First-principles data

[r2SCAN+rVV10] hydroxylated monoclinic HfO2(-111) with 2.3×10¹⁴ cm⁻² terminal and 2.3×10¹⁴ cm⁻² bridging OH groups, reaction O-HfCl3* + OH → O-HfCl2(OH)* + Cl (ligand's substitution by a radical; following O-H* + HfCl4 → O-HfCl3* + HCl; the grafted Hf is bonded to two O and one OH of the surface), periodic surface cell, 1.31 nm² (remark: not checked against measurements): reaction energy (from the separated reactants to the separated products) = -0.82 eV
[rev-vdW-DF2] OC(O)CC(O)CF2O* dissociation to CF2C(O)CC(O)O* + O* at the (111) surface of copper (remark: not checked against measurements): reaction energy (each species adsorbed separately) = 1.15 eV
[RPBE//r2SCAN+rVV10] bare Ru(0001), reaction Ru(chd)(CO)3 → Ru(chd)(CO)2* + CO* (Ru(chd)(CO)3 = tricarbonyl(1,3-cyclohexadiene)ruthenium), 1.01 nm² cell (remark: not checked against measurements): reaction energy (from the separated reactants to the adsorbed products, with the surface annealed) = -1.74 eV
[RPBE//rev-vdW-DF2] Al(N(CH3)2)3I* → Al(N(CH3)2)2I* + N(CH3)2* on the Al/Sc-terminated Al3Sc(111) surface (remark: this method puts whole depositions too far uphill): reaction energy (each species adsorbed separately) = -0.37 eV
[rev-vdW-DF2] reaction MoH2(Cp)* → MoH2* + (Cp)* on Mo(321) (remark: this method puts whole depositions too far uphill): reaction energy (each species adsorbed separately) = -0.15 eV
[r2SCAN+rVV10] RuAl(110) with 4.0 Cl per square nanometre adsorbed on its terrace, etch step *AlCl2 + *Cl → AlCl3(g) (the Al is an adatom, and takes Cl from the terrace), 1.00 nm^2 surface supercell (remark: not checked against measurements; its electronic state is in doubt; r2SCAN+rVV10's magnetism here may be an artefact): reaction energy (to the separated products) = 2.51 eV, reaction energy (to the adsorbed products, before desorption) = 0.14 eV, reaction energy (to the adsorbed product in its lowest form found) = -0.07 eV
[RPBE//rev-vdW-DF2] CH3CH2CHC* dissociation to CH3CHCHC* + H* at the (211) surface of iridium (remark: not checked against measurements): reaction energy (each species adsorbed separately) = -0.28 eV
[HSE06-D3(BJ)//r2SCAN+rVV10] clean InN (11-20), reaction Zn (adatom) + In (top layer) → Zn (top layer) + In (adatom) (an adatom's exchange into the top layer), periodic surface cell, 1.40 nm² (remark: not checked against measurements): reaction energy = -0.41 eV